Computed values

When cubic BaPbO3 is calculated with r2SCAN+rVV10, the G is 74 GPa and the Young's modulus (Y) is 186 GPa. We ran r2SCAN+rVV10 on Ho2O2Se (space group P-3m1) and found that its G is 73 GPa and its Young's modulus (Y) is 185 GPa. When orthorhombic Sc3BO6 (space group Pnma) is calculated with r2SCAN, the G is 86 GPa and the Young's modulus (Y) is 223 GPa. When Rb2MgCl4 (space group I4/mmm) is calculated with r2SCAN+rVV10, the G is 12 GPa and the Young's modulus (Y) is 30 GPa. When monoclinic AlGe (space group P21/c) is calculated with r2SCAN, the G is 48 GPa and the Young's modulus (Y) is 115 GPa. When Lu3Ir (space group Pnma) is calculated with r2SCAN+rVV10, the G is 31 GPa and the Young's modulus (Y) is 83 GPa. When HfZr5C5 (space group C2/m) is calculated with r2SCAN, the G is 145 GPa and the Young's modulus (Y) is 352 GPa. When Pd5TlAs (space group P4/mmm) is calculated with r2SCAN, the G is 52 GPa and the Young's modulus (Y) is 141 GPa.